First-principles data

Q: What does PBEsol ΔSCF on r²SCAN geometries give for a zinc–hafnium defect pair (ZnGa–HfIn) in InGaZnO4 (IGZO) (P2/m, #10) (Ga and Zn ordered in rows, charge 0, on the In site with 6 O at 2.17 to 2.23 Å, atom: O with 3 Zn at 1.96 to 2.00 Å and 1 Hf at 2.22 Å, 2.0 Å from the defect) (remark: such values missed their lab check)?
A: The core-level O 1s binding-energy shift (relative to the same site in the perfect crystal) is -0.42 eV and the core-level O 1s binding-energy shift (relative to the mean over O's sites in the perfect crystal) is -0.33 eV.